Calculated properties

Q: What does PBEsol give for the (100) surface plane of Hf2CSi [Pmn2_1, orthorhombic] (4.8 Å thick layer)?
A: The D(E) averaged from about 0.2 eV below to about 0.2 eV above EF is 0.770 states/eV per atom.

Q: What does rSCAN give for the (111) surface of Cu [Fm-3m] (10.5 Å film)?
A: The D(E) averaged from about 0.2 eV below to about 0.2 eV above EF is 0.299 states/eV per atom.

Task: estimate the LDA result for FeB-type hafnium monosilicide [Pnma, orthorhombic].
Answer: D(E) averaged from about 0.2 eV below to about 0.2 eV above EF 0.225 states/eV per atom

Task: estimate the PBEsol result for AuCu3-type PrPt3.
Answer: D(E) averaged from about 0.2 eV below to about 0.2 eV above EF 2.166 states/eV per atom, average Fermi velocity 1.081 10⁵ m/s, degree of spin polarisation around EF 85.72 % and maximum local spin moment 1.537 μB

Q: What does PBEsol give for the (100) surface of W2MoSi6 [C2/m] (11.8 Å film)?
A: The D(E) averaged from about 0.2 eV below to about 0.2 eV above EF is 0.355 states/eV per atom.

Task: estimate the PBEsol result for MnFeTe2 [P-3m1, trigonal].
Answer: D(E) averaged from about 0.2 eV below to about 0.2 eV above EF 0.581 states/eV per atom, average Fermi velocity 3.302 10⁵ m/s and maximum local spin moment 3.415 μB

Task: estimate the PBE result for MnCoPdNi [Pmm2, orthorhombic].
Answer: D(E) averaged from about 0.2 eV below to about 0.2 eV above EF 0.790 states/eV per atom, average Fermi velocity 2.872 10⁵ m/s, degree of spin polarisation around EF -41.30 % and maximum local spin moment 3.311 μB

Task: estimate the LDA (VWN) result for a 2D sheet of TaSTe [R3m, rhombohedral] (thickness of 5 layers).
Answer: D(E) averaged from about 0.2 eV below to about 0.2 eV above EF 0.740 states/eV per atom